Calculated properties

crystal  space group  functional  result
NiBiSe  Pmn21  PBEsol  density of states within about 0.4 eV of the Fermi level 0.543 states/eV per atom; shear modulus (Hill average) 37.79 GPa; Young's modulus (Hill average) 100.3 GPa; Poisson's ratio (Hill average) 0.327; longitudinal speed of sound in a polycrystal 3.923 km/s; transverse speed of sound in a polycrystal 1.990 km/s
Ta5W  C2/m  LDA  density of states within about 0.2 eV of the Fermi level 1.071 states/eV per atom